DFT results

crystal	system	functional	remark	result
amorphous Al2O3 with 7.2 OH/nm²	reaction O-H* + MoO2Cl2 → O-MoO2Cl* + HCl at a full inhibitor layer of butylamine (bound by BuNH2 + OH* → C4H10N* + H2O; 3.6 per nm²), cell footprint 1.11 nm²	r²SCAN+rVV10	not checked against measurements; one patch of a glass that a learned potential made; the slab has a lower form	energy of the adsorbed products relative to the separated reactants -0.44 eV
dissociation of adsorbed CHCCHC into 2 adsorbed CHC on Ru(0001) at an O precoverage of 3.9 nm⁻²	1.02 nm² of surface per periodic cell	r²SCAN+rVV10//rev-vdW-DF2	not checked against measurements	ΔE_rxn (species adsorbed separately) 0.45 eV
Mo(110) with a terrace O coverage of 0.9 nm⁻²	etch step *MoO + *O → MoO2(g) (the Mo is an adatom, and takes O from the terrace), simulation cell with a 1.12 nm² cross-section parallel to the surface	RPBE//r²SCAN+rVV10	not checked against measurements; its electronic state is in doubt; other bonds change too; the open-shell product is less sure	ΔE to the separated products 4.82 eV; desorption energy (E_des) of the gas-phase product 4.73 eV
clean W(110) surface	reaction HfCl4 → HfCl3* + Cl* at a full inhibitor layer of butanethiol (bound by BuSH → C4H9* + S* + ½ H2; 2.7 per nm²), less one molecule per cell,, cell footprint 1.48 nm²	optB88-vdW//r²SCAN+rVV10	not checked against measurements	energy of the adsorbed products relative to the separated reactants -2.34 eV
clean Pt(111) surface	reaction Hacac → C5H7O2* + H* (by C-H scission, with further changes of bonds; Hacac = acetylacetone (enol)), cell footprint 1.07 nm²	r²SCAN+rVV10	not checked against measurements; its electronic state is in doubt; other bonds change too	energy of the adsorbed products relative to the separated reactants -1.80 eV
BH2OC(CF3)(CHC(CF3)(O))_ad → hfac_ad + BH2_ad at the iridium (111) surface	hfac: hexafluoroacetylacetonate	rev-vdW-DF2	not checked against measurements; a bond is so stretched that an adsorbate may be little more than its pieces	ΔE_rxn (species adsorbed separately) 0.08 eV
amorphous SiO2 with 4.1 OH/nm²	reaction [CHO2]* + HfCl4 → Cl* + [CHO2]HfCl3 at a full inhibitor layer of HCOOH (bound by HCOOH + OH* → CHO2* + H2O; 4.1 per nm²), less one molecule per cell,, cell footprint 1.45 nm²	rev-vdW-DF2//r²SCAN+rVV10	not checked against measurements; one patch of a glass that a learned potential made; the slab has a lower form	energy of the adsorbed products relative to the separated reactants -0.76 eV; reaction energy between isolated reactants and isolated products 0.18 eV
the reaction HCOOH* → HCOO* + H* on Cu(111)	-	optB88-vdW//rev-vdW-DF2	not checked against measurements	ΔE_rxn (species adsorbed separately) -0.38 eV
Si(111) covered by 1 ML H (one per top Si atom)	etch step (*Si)2SiCl2 + Cl(g) → (*Si)SiCl3 + *Si• (Cl• breaking the Si-Si back bond; once the site has reacted with 1 HCl), simulation cell with a 1.15 nm² cross-section parallel to the surface	HSE06-D3(BJ)//r²SCAN+rVV10 with a CCSD(T) cluster correction	not checked against measurements; the path was followed in a higher electronic state; without the halogen atom's spin-orbit coupling	E(product) − E(separated reactants) -1.55 eV
amorphous HfO2 with 6.7 OH/nm²	reaction O-H* + Hf(NEtMe)4 → O-Hf(NEtMe)3* + HNEtMe (Hf(NEtMe)4 = tetrakis(ethylmethylamido)hafnium) at a full inhibitor layer of (dimethylamino)trimethylsilane (bound by SiMe3(NMe2) + H* → SiC3H9* + C2H7N; 2.5 per nm²), cell footprint 1.19 nm²	r²SCAN+rVV10	not checked against measurements; a surface atom is drawn up, over an unknown barrier; one patch of a glass that a learned potential made	energy of the adsorbed products relative to the separated reactants -0.32 eV
hydroxylated m-ZrO2(-111) (4.5 bridging OH nm⁻²)	reaction O-H* + O-Hf(NEtMe)3* → (O)2Hf(NEtMe)2* + HNEtMe (later ligand exchange; following O-H* + Hf(NEtMe)4 → O-Hf(NEtMe)3* + HNEtMe; the grafted Hf is bonded to two O of the surface), cell cross-section 1.33 nm² parallel to the surface	r²SCAN+rVV10	not checked against measurements	overall reaction energy to separated products, best site found 0.95 eV; reaction energy with products still adsorbed 0.87 eV
reaction Al(acac)(CH3)2* → Al(CH3)2* + acac* on Rh(111)	acac: acetylacetonate	RPBE//rev-vdW-DF2	this method puts whole depositions too far uphill; a bond is so stretched that an adsorbate may be little more than its pieces	ΔE_rxn (species adsorbed separately) 0.56 eV